First-principles data

We ran r²SCAN+SOC on EuTi2Ir2 (I4/mmm) (on the lattice of CaTi2Ir2) and found that its magnetic moment is 1.46 μB per atom.

We ran rMS-RPBEl on Sc2ZrTiAg8 (I4/mmm) and found that its magnetic moment is 0.11 μB per atom.